A (110)-oriented surface of SrWO4 (space group Cmc21) (d_slab = 3.7 Å) was studied in HSE06, where its E_vac − E_CBM equals 1.29 eV.
W3SeS4Te (space group Cm) was studied in MS0 (remark: doubtful: it includes the strain energy of another functional's geometry), where its mixing energy relative to W3Se5Te and W3S5Te in the Cm structure equals -2.695 meV atom⁻¹.
Zr2ScRhCu2Al3 (space group Amm2) was studied in r²SCAN, where its avg. distance from Sc to its 15 NNs equals 3.079 Å.
A (100)-oriented surface of In4AlAs2Sb3 (space group Imm2) (d_slab = 6.6 Å) was studied in r²SCAN, where its average distance from each atom to its closest neighbor equals 2.686 Å, its film thickness (nucleus to nucleus) equals 5.197 Å and its minimum nearest-neighbour distance equals 2.446 Å.
Ta4Mo (space group I4/m) was studied in OFR2 (remark: doubtful: it includes the strain energy of another functional's geometry), where its ΔHf equals -0.08 eV/atom.
An arsenic dopant on a silicon site (site 3 of 5) in NbW4Si10 (space group I4/mmm) (5% As doping) was studied in r²SCAN, where its cell parameter a equals 3.233 Å, its c equals 39.46 Å, its avg. dopant–NN distance (10 neighbors) equals 2.652 Å and its lattice volume change on a per-atom basis equals 0.792 %.
A neutral missing hafnium atom (next to 6 Se) in Hf3Se4Te2 (space group C2/m) (27-atom supercell, elemental reference states) was studied in r2SCAN+rVV10 (remark: doubtful: it includes the strain energy of another functional's geometry), where its ΔEf equals 6.81 eV.
NbTi5C6 (space group C2/m) was studied in HSE06, where its N(E) within ~0.4 eV of EF equals 0.152 states/eV per atom.
Within r²SCAN, a neutral missing silver atom in Pd6NiAg (space group P4/mmm) (simulation box of 32 atoms) is found to have an average outward breathing displacement of the defect's nearest neighbours of -0.052 Å and a maximum host-atom displacement of 0.074 Å.
skutterudite BaFe4Sb12 was studied in r²SCAN, where its N(E) within ~0.4 eV of EF equals 0.420 states/eV per atom, its electron spin polarization in an energy window around EF equals -86.96 % and its largest local spin magnetic moment μ_spin equals 0.838 μ_B.
Within HSE06, a (010)-oriented surface of Cd3Zn2Te5 (space group Cm) (d_slab = 4.5 Å) is found to have an E_vac − E_VBM of 5.89 eV.
Within GGA-PBEsol, a (100)-oriented surface of VCo5 (space group Cmmm) (d_slab = 8.7 Å) (remark: doubtful) is found to have a net magnetization of 0.89 μ_B/atom.
A (10-10)-oriented surface of Ba2MgF6 (space group P-3m1) (d_slab = 14.9 Å) was studied in HSE06, where its E_vac − E_CBM equals 0.53 eV.
A copper dopant on a germanium site in Ca3ZnAl3Ge2 (space group P31m) (on 1 of 6 sublattice sites) was studied in LDA (remark: doubtful: it includes the strain energy of another functional's geometry), where its substitutional energy equals 1.20 eV.
Within GGA-PBEsol, a (100)-oriented surface of Ga4P3Sb (space group I-42m) (d_slab = 8.4 Å) (remark: doubtful: the cells may differ in a second way, such as a distortion that only some of them made, so their differences needn't come from the stated change) is found to have a γ_surf of 1.04 J m-2.
GdLuO3 (space group Pnma) was studied in GGA-PBEsol, where its volume per atom equals 13.5 Å3/atom.